The band of the torsion of OH bonded to Si (one mode per cell) at the reacting site before the step Hf-O-H* + AlMe3 → Hf-O-AlMe2* + CH4 (earlier: HfCl4 binds at O-H and loses Cl as HCl, then H2O replaces the grafted group's Cl with OH, releasing HCl (three times)) on α-cristobalite SiO₂(101) slab bearing 4.9 single silanols (≡Si-OH) per square nanometer of surface (simulation cell of 1.6 nm²) was studied in DFT-PBEsol (remark: such values missed their lab check in r2SCAN+rVV10), where its harm. freq. equals 870 cm⁻¹.